C54 TiSi2(001) slab, t_film = 6.3 Å by GGA-PBEsol (remark: doubtful: it includes the strain energy of another functional's geometry) → surface energy per unit area 2.13 J m⁻²